DFT results

[r²SCAN] Ag2CdSiTe3Se in Cm: density ρ = 5.66 g cm⁻³, signed distance to the hull of all other phases (positive above) = 36 meV atom⁻¹, atomization energy per atom = 2.87 eV atom⁻¹
[r²SCAN] CuRuO4 in Cmmm: density ρ = 6.29 g cm⁻³, signed distance to the hull of all other phases (positive above) = 24 meV atom⁻¹, atomization energy per atom = 4.45 eV atom⁻¹, DOS(EF) = 0.12 per eV per atom